Simulation summary

Si (Fd-3m) with Cd on 1.56% of the Si sites (7.7×10²⁰ cm⁻³), periodic array of neutral dopants, at the undoped r2SCAN lattice, no spin-orbit coupling by r2SCAN (remark: not checked against measurements; its carriers are neither clearly free nor bound; the valence band edge is ill-defined) → calculated mean energy of the minority-spin in-gap impurity band above the valence band maximum 0.28 eV, calculated bottom of the dopant-induced minority-spin band in the bandgap, referenced to the top of the valence band 0.11 eV, calculated in-gap IB maximum, E_max − E_v (minority spin) 0.51 eV, fractional occupancy of the in-gap impurity band in the minority-spin channel 18 %, in-gap IB weight on Cd (minority spin, ↓) 18 %, contribution of the atoms neighboring Cd to the minority-spin in-gap impurity band 29 %